Simulation summary

crystal & space group & case & theory & result \\
\hline
Cd$_{3}$HgSe$_{4}$ & Pmn2$_{1}$, no. 31 & point defect Bi$_{Se}$ (site 1 of 3), 1 of 16 replaced & SevenNet-l3i5+D3(BJ) (machine-learned potential) & substitutional energy 1.76 eV \\
Hf$_{4}$SnC$_{2}$Se (11$\bar{2}$0) & P$\bar{6}$m2, no. 187 & 6.7 Å slab & hybrid DFT (HSE06) & work function 3.57 eV \\